Simulation summary

When Sm(HCO2)3 (R3m) is calculated with r2SCAN+rVV10 (remark: 4f moments left out), the net spin moment is 0.00 μB/atom.

When Ca3Mg2As2Te2 (P-3m1) is calculated with r2SCAN+rVV10, the net spin moment is 0.00 μB/atom.